AlRu3 (#71) by PET-MAD-S 1.6 (machine-learned potential) => formation energy -0.1 eV per atom
AuGaSSe (P-6m2) by PBE+D3(BJ) => density 6.466 g/cm³, mean distance to the nearest neighbour 2.433 Å, lattice constant a 3.875 Å, lattice constant c 14.92 Å, mean distance from the Au site to its 4 nearest neighbours 2.523 Å